Computed values

[r2SCAN-D4//ωB97X-D3(BJ)] MoOCl3 + H2O → Mo(OH)2Cl3 (addition, gas phase) (remark: not checked against measurements): ΔH‡ (298 K, doublet path, vs. separated reactants) = 55.7 kJ/mol